| Compound | Space group | Theory | DOS near EF (about ±0.4 eV) [states/eV per atom] |
|---|---|---|---|
| trigonal Sr3Pd6Bi2Sb | P-3m1 | GAM | 0.339 |